Formula  Symmetry  Case  Theory  Remark  Result
clean silicon (001) 2×1 surface under an equibiaxial in-plane strain of +1.5%  -  reaction SiH4(g) → SiH3* + H* (dissociative adsorption) at the two atoms of one dimer (bare Si and bare Si), in-plane supercell area 2.44 nm²  transition-state theory on r²SCAN+rVV10  this method missed its lab check on barriers  common logarithm of the barrier-crossing frequency per free site, in s⁻¹, from the gas at 1 Torr and 400 °C 4.0; common logarithm of the barrier-crossing frequency per free site, in s⁻¹, from the gas at 1 Torr and 600 °C 3.8; common logarithm of the barrier-crossing frequency per free site, in s⁻¹, from the gas at 1 Torr and 800 °C 3.7; common logarithm of the barrier-crossing frequency per free site, in s⁻¹, from the gas at 1 Torr and 1000 °C 3.6; log k (base 10, s⁻¹) referenced to the adsorbed state, T = 400 °C 10.7; log k (base 10, s⁻¹) referenced to the adsorbed state, T = 600 °C 10.9
breakup of free HOBr⁻ (a cluster of weakly interacting fragments) into the OH⁻ anion and neutral Br  -  -  ωB97M-V//ωB97X-D3(BJ)  not checked against measurements  energy of dissociation at 0 K 2.18 eV
gas-phase reaction HfEt(OMe)3 → Hf(OMe)3 + Et  -  -  a collision-limit estimate on ωB97M-V//PBE0-D3(BJ)  not checked against measurements  upper limit of log10 k∞ (k∞ in s⁻¹) at 200 °C -12.1; upper limit of log10 k∞ (k∞ in s⁻¹) at 300 °C -6.3; upper limit of log10 k∞ (k∞ in s⁻¹) at 400 °C -2.2
amorphous HfO2 with 6.7 OH per nm²  -  GeH4 adsorbed, 1.19 nm² cell, gas at 10 Pa  transition-state theory on rev-vdW-DF2//r²SCAN+rVV10  not checked against measurements; one patch of a glass that a learned potential made  log10 of the equilibrium fractional coverage by the intact molecule at 250 °C, ignoring reactions -7.6
isolated neutral He–Au atom pair  -  lowest-energy electronic solution found  scalar-relativistic r²SCAN  -  E_HOMO at R = 0.1 Å -2.98 eV; E_HOMO at R = 0.125 Å -3.00 eV; E_HOMO at R = 0.15 Å -3.02 eV; E_HOMO at R = 0.2 Å -3.04 eV; E_HOMO at R = 0.25 Å -3.06 eV; E_HOMO at R = 0.3 Å -3.11 eV
CoSi2  Fm-3m  Ni migration by the vacancy mechanism, on Co's site, paired with a vacancy of Co  PBEsol on r²SCAN geometries  not checked against measurements; an upper bound; activation energies built on it missed their lab check  barrier to long-range 3D migration 2.63 eV; highest transition-state energy among the impurity hops, referenced to the ground-state impurity–vacancy complex 2.41 eV
gas-phase dissociative ionization e⁻ + GaMe2(OiPr) → GaMe2⁺ + OiPr + 2 e⁻  -  -  CCSD(T)//ωB97X-D3(BJ)  not checked against measurements  0 K thermochemical threshold energy 10.27 eV
indium gallium zinc oxide (InGaZnO4)  P2/m  In vacancy neighboring W incorporated on the In sublattice (VIn–WIn), ordered cation sublattice, most stable configuration taken separately for each charge state  HSE06  not checked against measurements  (+1/0) level relative to the valence band maximum 0.87 eV; linear pressure coefficient of ε(+1/0) − E_VBM -14 meV/GPa; d(E_C − E_T)/dp, +1/0 level 37 meV/GPa
the gas-phase insertion ZnCl2 + SiF2 → Zn(SiClF2)Cl  -  -  CCSD(T)//ωB97X-D3(BJ)  -  enthalpy change of the reaction at 298 K -132.0 kJ mol⁻¹
amorphous mixed oxide of indium, gallium and zinc in the atomic proportions 1:3:2  -  O atom (neighbours Ga at 1.84 Å (which has 4 O), Ga at 1.86 Å (5 O), Zn at 1.91 Å (5 O)), quenched structure 3, no defects, broadening of 1 eV, energy axis shifted so the ZnO peak matches experiment  LAK with a full core hole on r²SCAN geometries  not checked against measurements; a learned potential made the glass  O K-edge absorption intensity at the top of peak 1 of 3 (as a cross section) 0.94 Mb; O K-edge XAS peak cross-section (peak 2 of 3) 0.72 Mb; O K-edge NEXAFS cross section at the 3rd of 3 maxima 0.38 Mb
gaseous Zr(OH)3  -  -  ωB97M-V//PBE0-D3(BJ)  -  spin multiplicity of the lowest-energy spin state 2
initially clean Ge(100)-p(2×2) with buckled dimers after adsorption of 6.3 F atoms per nm²  -  1.28 nm² slab cell  r²SCAN+rVV10  -  initial mean Bader charge of surface Ge later bonded to 1 added F 0.07 e; mean QTAIM (Bader) atomic charge of surface Ge in the modified surface, 1 added F attached 0.72 e; starting mean length of the surviving Ge–Ge back bonds at surface Ge to which 1 added F will be bonded 2.500 Å; mean interatomic distance along intact Ge–Ge back bonds in the modified surface, for surface Ge binding 1 added F 2.470 Å
isolated neutral Li–Sr atom pair  -  lowest-energy electronic solution found  scalar-relativistic r²SCAN  -  gap from the lowest to the next electron configuration found with the atoms 0.6 Å apart 0.94 eV; gap from the lowest to the next electron configuration found with the atoms 0.7 Å apart 0.57 eV; gap from the lowest to the next electron configuration found with the atoms 0.8 Å apart 0.25 eV; gap from the lowest to the next electron configuration found with the atoms 0.9 Å apart 0.11 eV; gap from the lowest to the next electron configuration found with the atoms 1 Å apart 0.08 eV; gap from the lowest to the next electron configuration found with the atoms 1.1 Å apart 0.10 eV
short-circuited thin-film capacitor of (001)-oriented P4mm PbTiO3 contacted by the SrO planes of two SrVO3(001) electrodes  -  17 cation planes thick, ending in TiO2, cubic perovskite SrVO3 strained to fit the film, abrupt single-domain model, at the interface that the polarization points toward  r²SCAN+rVV10  not checked against measurements  interlayer spacing between the last cation layer of the film and the first electrode layer 1.91 Å; first-layer buckling of the electrode 0.14 Å; Bader charge summed over the near half of the electrode, per interface area 0.53 e/nm²; average Bader charge of the film's outermost O atoms -1.30 e; maximum O–cation rumpling at the film's termination (positive for O outward) -0.12 Å
N2H4* → 2 NH2* on acac-precovered Rh(111) (1.9 acac/nm²)  -  1.57 nm² cell, acac: acetylacetonate  harmonic transition-state theory on r²SCAN+rVV10//rev-vdW-DF2  the same calculation in rev-vdW-DF2 missed its lab check on clean surfaces' barriers; any barrier to entering the layer is left out; the slab's lower magnetic state isn't used  log10 of the probability of reaction per impinging gas molecule at 300 °C, provided the layer does not block it 0.0
Al(CH3)Cl* dissociation into AlCl* and CH3* on the Al/Sc-terminated Al3Sc(111) surface  -  -  r²SCAN+rVV10//rev-vdW-DF2  this method puts whole depositions too far uphill  energy change of the surface reaction, each species adsorbed on its own 0.28 eV
bare CoO(100)  -  reaction Co* + AlCl3(g) → [1 Al in Co's place, with 1 Cl adsorbed]* + CoCl2(g) at a top Co atom (originally bonded to 5 O), 1.42 nm² cell  r²SCAN+rVV10  not checked against measurements  conversion-step reaction energy (negative = exothermic) -1.05 eV
Re  P63/mmc  indium on a rhenium site at an I2-type (0001) stacking fault  PBEsol on r²SCAN geometries  not checked against measurements; the reference site may not be converged  E_seg at the site nearest the fault plane, negative for binding -0.049 eV; minimum segregation energy among sites near the fault, negative if attractive -0.074 eV
amorphous In-Ga-Zn oxide (In:Ga:Zn = 2:1:3)  -  O atom (neighbours Ga at 1.78 Å (which has 3 O), Zn at 2.08 Å (4 O), In at 2.15 Å (5 O); 3.0 Å from the defect) at an O vacancy (charge +1; the missing O was bonded to 2 In, 1 Ga and 1 Zn; nearest metals In at 2.4 Å, In at 2.4 Å, Zn at 2.5 Å, Ga at 2.7 Å and Ga at 3.2 Å)  HSE06 on r²SCAN geometries  not checked against measurements; a learned potential made the glass; it may ionize in a larger cell; this form is never the stable one in HSE06  oxygen-17 isotropic hyperfine coupling (HFC) -39.7 MHz; smallest-magnitude ¹⁷O A-tensor principal component -27.6 MHz; principal value of A(¹⁷O) with the second-largest magnitude -27.9 MHz; ¹⁷O hyperfine tensor eigenvalue of greatest magnitude -63.7 MHz
amorphous-phase In2O3  -  In atom (bonded to 5 O at 2.07 to 2.26 Å), pristine, quenched model 1  r²SCAN with semicore states  such values missed their lab check, which had only other elements; a learned potential made the glass  ¹¹⁵In quadrupolar coupling constant C_Q 194 MHz
initially bare InP(110), after adsorbing 12.2 Cl per nm²  -  reaction HCl(g) → Cl(surface) + 1/2 H2(g), 1.47 nm² cell  r²SCAN+rVV10  this method missed its lab check on metals; a rebuilt layer, which a real surface needn't reach  ΔE_r averaged over coverage from 0 to this value -0.80 eV
Ni(cyclo[C(CHCH3)CHCHCHCH]) adsorbed on Ni/Si-terminated NiSi(111)  -  -  optB88-vdW//rev-vdW-DF2  the same calculation in rev-vdW-DF2 missed its lab check  formation energy, ΔE_form, using solid Ni, CH4 gas and H2 gas as references 4.91 eV
Zr  P63/mmc  O_i migration, fastest diffusion direction, nearly isotropic, p(H2O) = p(H2) = 1 bar, assuming a dilute solution and no compound formation  RPBE + harmonic transition-state theory on rescaled r²SCAN geometries and vibrations  the same calculation in r2SCAN missed its lab check on diffusivities; beyond the dilute limit, so only a formal value  common logarithm of the permeability coefficient in atoms per metre per second at 100 °C 36.0; common logarithm of the permeability coefficient in atoms per metre per second at 400 °C 29.1; common logarithm of the permeability coefficient in atoms per metre per second at 800 °C 26.1
Ir  Fm-3m  carbon atoms inserted at random interstitial positions, c = 5.8/100 per lattice site, no phonons, direction-averaged  r²SCAN + Kubo-Greenwood on PBEsol geometries  not checked against measurements; spin-orbit coupling, which is left out, would probably raise it  residual electrical resistivity 11.8 μΩ-cm; residual electrical resistivity normalized by defect concentration 2.0 μΩ cm per % of sites
gas-phase ion-pair process e⁻ + BH(NH2)2 → BH(NH2)⁺ + NH2⁻ + e⁻  -  -  B2GP-PLYP-D3(BJ)//ωB97X-D3(BJ)  not checked against measurements  0 K thermochemical threshold energy 11.69 eV
gaseous SiCl(NH2)3  -  name: triaminochlorosilane  ωB97M-V//ωB97X-D3(BJ)  -  nitrogen 2p content of the orbital vacated by vertical electron removal 95 %; RMS radius of the orbital vacated by vertical ionization 1.9 Å
Si-O cleavage by aqueous acetic acid in a Si(OH)2F-OSi(OH)3 cluster representing SiO2  -  3 extra explicit H2O, [etchant] = 1 M, associative pathway  ωB97M-V/SMD//B3LYP-D4  this method missed its lab check  electronic energy of the post-reaction complex with respect to the separated reactants -28.2 kJ mol⁻¹
corundum (Al2O3)  -  Os incorporated on the Al sublattice (OsAl), net magnetization 2 μB (q = +3), 3 μB (q = +2)  HISS  -  mass-weighted displacement ΔQ between charge states +3 and +2 1.16 amu^½ Å; largest atomic displacement between the +3 and +2 charge states 0.13 Å
α-quartz O2Si  P3221  P incorporated on the Si sublattice neighboring Ge incorporated on the Si sublattice (PSi–GeSi), charge 0, spin 1/2, about C1 symmetry, nucleus: O with 1 Si at 1.60 Å and 1 Ge at 1.78 Å, 1.78 Å from the atom with the most spin, the lower in isotropic coupling's size of 2 such  r²SCAN on HSE06 geometries  this charge is never the stable one; in a test radical the isotropic part was over 25% off the all-electron value  isotropic ¹⁷O hyperfine constant A_iso -67.4 MHz; electron–nuclear dipolar coupling constant T for ¹⁷O (A∥ = A_iso + 2T) -7.66 MHz
gallium nitride (GaN)  -  Si interstitial (Si_i), net charge +4 e  r²SCAN + T-matrix  not checked against measurements; the defect's scattering is probably a little low; a weak resonance can come from the cell's size  phonon-scattering resonance frequency f_res 2.4 THz
reaction Ru(C6H6)* → Ru(cyclo[CCHCHCHCHCH])* + H* on Al-terminated RuAl(100)  -  -  harmonic transition-state theory on rev-vdW-DF2  this method missed its lab check on barriers  log10 of the forward rate coefficient in s⁻¹ at 200 °C -8.7; log10 of the forward rate coefficient in s⁻¹ at 300 °C -4.9; log10 of the forward rate coefficient in s⁻¹ at 400 °C -2.3; 300 °C reverse rate constant per site at unit coverages, log10(k/s⁻¹) 3.5
amorphous mixed oxide of indium, gallium and zinc in the atomic proportions 10:1:1  -  random atom, defect-free  LAK ΔSCF on r²SCAN geometries  not checked against measurements; a learned potential made the glass  average Ga 2p chemical shift from the mean gallium binding energy in the defect-free film (8 sites) 0.10 eV; Ga 2p binding energy minus its mean over Ga atoms in the defect-free film, lowest of 8 sites -0.11 eV; XPS binding-energy shift of Ga 2p from the gallium average in the defect-free film (highest value among 8 sites) 0.43 eV; Ga 2p binding energy shift scatter (1σ, 8 sites) 0.18 eV; Ga 2p XPS binding-energy shift from the element's average in the defect-free film (mean over the 4 sites 4-fold coordinated by O) 0.17 eV; Ga 2p XPS binding-energy shift from the element's average in the defect-free film (mean over the 4 sites 5-fold coordinated by O) 0.02 eV